Computed values

r²SCAN predicts that the (010) surface of Rb2LiAs in Cmcm (20.5 Å film) has a valence band maximum below the vacuum level of 2.6 eV.
HISS+SOC gives the (010) surface of ZnInNO in Pmc21 (17.4 Å film) a valence band maximum below the vacuum level of 6.5 eV.